Computed values

LAK on r2SCAN geometries gives an H atom (of a hydroxyl; nearest O at 0.969 and 2.18 Å; its O has Ga at 1.95 Å (which has 4 O), In at 2.24 Å (6 O), In at 2.57 Å (5 O)) at interstitial H (charge +1; as a hydroxyl; nearest metals Ga at 2.5 Å, In at 2.6 Å, In at 2.8 Å, Zn at 2.8 Å and Ga at 2.8 Å) in amorphous InGaZnO4 (a-InGaZnO4) (remark: such values missed their lab check, which had only other elements; a learned potential made the glass) a C_Q(²H) of 0.289 MHz and an asymmetry parameter of the nuclear quadrupole interaction of 0.03.